Compound  Case  Theory  Remark  Bader charge on C in the core-hole state, including the charge of the hole [e]  Change in adsorbate Bader electron population from the ground state to the core-hole state (overestimates electron transfer)
OH-terminated α-cristobalite SiO2(101) bearing 4.9 single Si–OH groups per square nanometer  C atom (in C6H19N3Sb; bonded to 3 H and N; C-N 1.48 Å; one of 2 alike) of reacted Sb(NMe2)3 (turned into C6H19N3Sb (with H from the slab, on O)), 0.61 nm⁻² coverage  r2SCAN on r2SCAN+rVV10 geometries  other products may be lower; less sure, as electrons probably drifted into a level that the hole pulls down  -0.77  0.06